amorphous In-Ga oxide (In:Ga = 3:1), In atom (with a share of the trapped electrons; neighbours O at 2.13, 2.18, 2.21 and 2.23 Å; nearest metal In at 2.81 Å; 3.61 Å from the defect) at an O vacancy holding one H (charge -1; as H on metal; the missing O was bonded to 4 In; nearest metals In at 2.0 Å, In at 2.3 Å, In at 2.3 Å, In at 2.3 Å and In at 3.6 Å)
functional: r2SCAN ΔSCF
remark: not checked against measurements; a learned potential made the glass; it may ionize in a larger cell; metals trap two of the electrons, and in HSE06 such forms are almost never as stable as charge +1; without the cell's charged background, about 0.2 eV higher per unit of positive charge
ΔBE(In 3d) relative to the In mean in the defect-free film: -0.59 eV

a single N adatom on Ru(10-10)
functional: DFT-PBEsol
nearest-neighbor Ru distance at the lowest-energy site: 1.90 Å
perpendicular height over the clean surface's highest atom, in the most favorable site: 0.92 Å
Bader charge at the most stable site: -0.84 e
magnitude of the adatom's Hirshfeld magnetic moment (spin only) at the lowest-energy site: 0.00 μB